Calculated properties

Q: What does vdW-DF give for monoclinic BiSbSTeSe (Cm) (under biaxial strain of +1% in the (100) plane)?
A: The volume is 33.6 Å³/atom.

Task: estimate the r2SCAN result for tetragonal Cs₂NiF₅ (P4/mmm).
Answer: volume 20.8 Å³/atom

Task: estimate the r2SCAN result for orthorhombic CaCu₂O₃ (Cmmm).
Answer: volume 11.8 Å³/atom

Task: estimate the PBEsol result for In5P4Sb (Imm2).
Answer: volume 27.0 Å³/atom

Task: estimate the r2SCAN result for triclinic Ga₂Sb₂TeS₃Se₂ (P1).
Answer: volume 29.6 Å³/atom

Q: What does r2SCAN give for Zr4Nb3VW4 (P2/m)?
A: The volume is 18.8 Å³/atom.

Task: estimate the PBEsol result for tetragonal MgCdGe₂As₄ (I-4) (at 3 GPa).
Answer: volume 23.6 Å³/atom

Q: What does HSE06 give for trigonal Cd₃ZnS₂Te₂ (P3m1) (at 1.5 GPa)?
A: The volume is 27.9 Å³/atom.

Q: What does optB88-vdW give for Ge3SSeTe (Cm)?
A: The volume is 25.6 Å³/atom.

Task: estimate the PET-OMat-S (machine-learned potential) result for monoclinic SrAu₂GeS₂Se₂ (C2).
Answer: volume 27.2 Å³/atom

Task: estimate the PET-OMAD-S (machine-learned potential) result for monoclinic YAgSe₂ (C2).
Answer: volume 24.0 Å³/atom

Q: What does HSE06 give for monoclinic Ti₄S₃O₃ (C2) (remark: doubtful)?
A: The volume is 15.6 Å³/atom.

Task: estimate the r2SCAN result for orthorhombic B₄P₃Sb (Amm2) (uniaxial strain ∥ [100]: +0.75%).
Answer: volume 13.3 Å³/atom

Q: What does PBEsol give for tetragonal BeGeN₂ (I-42d)?
A: The volume is 9.2 Å³/atom.

Task: estimate the PET-OMAD-S (machine-learned potential) result for hexagonal TiW₂N₃ (P6₃mc).
Answer: volume 11.7 Å³/atom

Task: estimate the LDA result for tetragonal KSe₈ (I-4m2).
Answer: volume 31.2 Å³/atom